| compound | case | functional | remark | common logarithm of the first-order rate constant (s⁻¹) at 200 °C | common logarithm of the first-order rate constant (s⁻¹) at 300 °C | common logarithm of the first-order rate constant (s⁻¹) at 400 °C |
|---|---|---|---|---|---|---|
| O diffusing outward at the Mo/Si-terminated (110) surface of MoSi2 in its tetragonal form | adsorbed oxygen at 5.6 atoms per nm² (3 per cell), only the most loosely bound atom below the surface, moving from its most favorable site between 2.15 and 4.3 Å deep to the most favorable one at most 2.15 Å deep | BEEF-vdW + harmonic transition-state theory on rescaled rev-vdW-DF2 geometries and vibrations | not checked against measurements | 4.9 | 6.4 | 7.4 |
| inward diffusion of B at the W(110) surface | 1.8 B atoms/nm², from its most stable site on the surface to that up to 2.15 Å deep | rev-vdW-DF2 + harmonic transition-state theory | not checked against measurements; a lower route may have been missed | -14.7 | -9.9 | -6.5 |